Simulation summary

AuSrSe2 (C2/m)
functional: r2SCAN-L
remark: doubtful: the cells may differ in a second way, such as a distortion that only some of them made, so their differences needn't come from the stated change
ΔEf: -0.90 eV/atom

La3Cu4In4 (I-43m)
functional: GGA-PBEsol
ΔEf: -0.31 eV/atom